formula  case  functional  remark  harmonic wavenumber of the guest with the sheet held still (highest mode) [cm-1]  harmonic wavenumber of the guest with the sheet held still (2nd highest mode) [cm-1]  harmonic wavenumber of the guest with the sheet held still (3rd highest mode) [cm-1]
one S atom on free-standing graphene with a single C vacancy whose 3 rim atoms are replaced by N  at the top of the permeation barrier  r2SCAN+rVV10  bonds of the sheet break open  486  441  356